Simulation summary

Q: What does LAK with a full core hole on r²SCAN geometries give for the O atom (of those within 4 Å) whose 1s level changes most at an O vacancy (charge 0) in amorphous In-Ga-Zn-O (In:Ga:Zn = 1:3:6) (remark: such values missed their lab check; a learned potential made the glass; some sites may ionize in a larger cell; some sites include a lasting rearrangement of the glass)?
A: The SD (1σ) of the shift in O K-edge XANES centroid energy over 33 sites is 0.14 eV, the mean O K-edge XAS centroid shift for the 3 sites bonded to 1 Ga and 2 Zn, relative to the same atom in the defect-free structure is -0.08 eV, the mean O K-edge XAS centroid shift for the 9 sites bonded to 1 Ga and 3 Zn, relative to the same atom in the defect-free structure is -0.01 eV, the mean change in the first moment of the O K-edge absorption spectrum of each atom on introducing the defect, over the 5 O atoms bonded to 1 In, 1 Ga and 2 Zn is -0.16 eV and the mean O K-edge XAS centroid shift for the 3 sites bonded to 1 In and 3 Zn, relative to the same atom in the defect-free structure is -0.08 eV.

Task: estimate the r²SCAN result for the Bi_{Si} defect in NbSi2 (P6_222) (remark: not checked against measurements).
Answer: heat of solution of bismuth (references: bulk Bi and bulk Si) 2.98 eV